First-principles data

[DFT (r2SCAN)] LiSr₄Fe₃O₁₂ in Im3̄m, neutral vacancy on the O sublattice (next to 1 Fe), simulation box of 40 atoms: density of states N(E) averaged over approximately EF ± 0.4 eV = 0.176 states/eV per atom, spin polarisation near the Fermi level = 3.05 %, maximum local spin moment = 2.801 μB
[MS-B86bl] PtPdSi in P4/nmm, Ga substituting for Si, 1 in 8: density of states N(E) averaged over approximately EF ± 0.4 eV = 0.142 states/eV per atom
[DFT (PBEsol)] SrInBi2 in P4/mmm, neutral Sr-on-In antisite, 32-atom cell: density of states N(E) averaged over approximately EF ± 0.4 eV = 0.452 states/eV per atom
[DFT (PBEsol)] CaZnIn2N2 in Imma (remark: doubtful): density of states N(E) averaged over approximately EF ± 0.4 eV = 0.138 states/eV per atom
[DFT (r2SCAN)] FeIr7 in I4/mmm, Co substituting for Fe, 1 in 4: density of states N(E) averaged over approximately EF ± 0.4 eV = 0.832 states/eV per atom, spin polarisation near the Fermi level = 1.37 %, total spin moment per cell = 1.448 μB, maximum local spin moment = 3.332 μB
[rev-vdW-DF2] Mg₂Ni₃As in P6₃/mmc: density of states N(E) averaged over approximately EF ± 0.4 eV = 0.523 states/eV per atom
[HISS] SrCa₃Ir₂Au₂In₈ in Cm: density of states N(E) averaged over approximately EF ± 0.4 eV = 0.359 states/eV per atom
[DFT (PBEsol)] Y3Sn7 in Cmmm, neutral Sn vacancy (site 1 of 4), 30-atom cell: density of states N(E) averaged over approximately EF ± 0.4 eV = 0.396 states/eV per atom
[N12] L12 Pt₃Sn in Pm3̄m: density of states N(E) averaged over approximately EF ± 0.4 eV = 0.344 states/eV per atom
[DFT (r2SCAN)] NaCl-type NpAs, Sb replacing As, sublattice concentration 1/16: density of states N(E) averaged over approximately EF ± 0.4 eV = 1.035 states/eV per atom, spin polarisation near the Fermi level = 85.93 %, total spin moment per cell = 62.92 μB, maximum local spin moment = 3.699 μB
[DFT (LDA)] Pd₅Ag₂ in C2/c, Pb replacing Ag, 25% Pb doping: density of states N(E) averaged over approximately EF ± 0.4 eV = 1.084 states/eV per atom
[hybrid DFT (HSE06)] Ba₂Pt₆SnGe in C2/m, neutral H in an interstitial position, simulation box of 30 atoms: density of states N(E) averaged over approximately EF ± 0.4 eV = 0.279 states/eV per atom
[LAK] Co₂HfSi₂ in I4/mmm, Ir replacing Hf, 20% Ir doping: density of states N(E) averaged over approximately EF ± 0.4 eV = 0.463 states/eV per atom
[r²SCAN+SOC] Y₂Pt₃CuGa₄ in P4̄m2, neutral Cu antisite on the Pt site (5-fold site), simulation box of 30 atoms: density of states N(E) averaged over approximately EF ± 0.4 eV = 0.480 states/eV per atom
[hybrid DFT (HSE06)] ScCu₅Ga₆Si in P1, middle pair: density of states N(E) averaged over approximately EF ± 0.4 eV = 0.212 states/eV per atom
[LAK] Sn₅Ge₉ in Cm, neutral Ge antisite on the Sn site (site 5 of 5), simulation box of 42 atoms: density of states N(E) averaged over approximately EF ± 0.4 eV = 0.042 states/eV per atom
[HISS] MnAl₅ in P2₁/m, Pb replacing Al (site 4 of 4), sublattice concentration 1/30: density of states N(E) averaged over approximately EF ± 0.4 eV = 0.304 states/eV per atom
[DFT (PBEsol)] alpha-Ta₅Si₃ in I4/mcm, Pb replacing Si (9-fold site), 8.33% Pb doping: density of states N(E) averaged over approximately EF ± 0.4 eV = 0.382 states/eV per atom
[OFR2] TiMoS3Te in P3m1, Bi substituting for Mo (next to 6 S), 1 in 6: density of states N(E) averaged over approximately EF ± 0.4 eV = 0.453 states/eV per atom
[HISS] Y12Ni6Sn in Im-3, Ag substituting for Ni, 1 in 12: density of states N(E) averaged over approximately EF ± 0.4 eV = 0.616 states/eV per atom
[hybrid DFT (HSE06)] Nb₂WCN₂ in P6̄m2, F replacing N, sublattice concentration 1/8: density of states N(E) averaged over approximately EF ± 0.4 eV = 0.225 states/eV per atom
[DFT (PBEsol)] SrMgInAl₂ in Imm2: density of states N(E) averaged over approximately EF ± 0.4 eV = 0.303 states/eV per atom
[DFT (r2SCAN)] CoSn₂ in I4/mcm, Ge replacing Co, sublattice concentration 1/8: density of states N(E) averaged over approximately EF ± 0.4 eV = 0.512 states/eV per atom
[DFT (PBEsol)] normal spinel NiAl₂O₄, Sn replacing Al, sublattice concentration 1/16: density of states N(E) averaged over approximately EF ± 0.4 eV = 0.420 states/eV per atom, spin polarisation near the Fermi level = -99.92 %, total spin moment per cell = 15 μB, maximum local spin moment = 1.506 μB
[DFT (r2SCAN)] CoNiSi4 in Pmmn, Fe substituting for Co, 1 in 4: density of states N(E) averaged over approximately EF ± 0.4 eV = 0.220 states/eV per atom
[N12] Cu₂C₃S₃ in P1̄: density of states N(E) averaged over approximately EF ± 0.4 eV = 0.251 states/eV per atom
[DFT (LDA)] WMoGeSi₃ in P4mm, Sn replacing Si (next to 4 Ge, 1 Mo, 1 Si and 4 W), sublattice concentration 1/12: density of states N(E) averaged over approximately EF ± 0.4 eV = 0.182 states/eV per atom
[DFT (PBEsol)] BaNiSnGe₂ in I4mm: density of states N(E) averaged over approximately EF ± 0.4 eV = 0.384 states/eV per atom
[WC] FeZnSn₂O₆ in R3: density of states N(E) averaged over approximately EF ± 0.4 eV = 0.356 states/eV per atom, spin polarisation near the Fermi level = -95.16 %, maximum local spin moment = 3.667 μB
[DFT (PBEsol)] Zr₄Pd₂Bi₅Sb in Fmm2: density of states N(E) averaged over approximately EF ± 0.4 eV = 0.596 states/eV per atom, energy relative to the composition-weighted average of Zr₂PdSb₃ and Zr₂PdBi₃ in their P4̄m2 forms = 11.45 meV/atom
[DFT (PBEsol)] Hf5Co2Au in I4/mcm, neutral Hf interstitial, 32-atom cell: density of states N(E) averaged over approximately EF ± 0.4 eV = 0.922 states/eV per atom
[DFT (PBEsol)] Sr2Cu4SnGe3 in P-4m2: density of states N(E) averaged over approximately EF ± 0.4 eV = 0.410 states/eV per atom